{"compound": "ordered Zn1.5Hg0.5WO4", "space_group": "P1, No. 1", "method": "MACE-MPA-0+D3(BJ) (machine-learned potential)", "remark": "doubtful: the cell and its end members may not have kept one structure", "ΔE_mix vs. C2/c Zn2WO4 and C2/c Hg2WO4 [meV atom⁻¹]": -33.80}